DFT results

We ran TASK on a NH-decorated O vacancy near the interface of monoclinic HfO₂(001) on an amorphous SiO₂ layer (interface 1, 0.7 Å deep in the monoclinic HfO₂) (remark: one site in one model; a metastable level in HSE06; the passivant doesn't stay bonded at the defect; the same calculation in HSE06 missed its lab check) and found that its CTL (-1/-2) relative to the m-HfO₂ VBM is 4.74 eV.